Computed values

MACE-MPA-0 (machine-learned potential) gives a Na_Li center in Li₂Cu₂TeO₆ (C2/m) (1 of 8 replaced) a ΔE_sub of 0.51 eV. DFT (PBEsol) predicts that Ta2Mo (P-3m1) has a ΔHf of -0.11 eV/atom.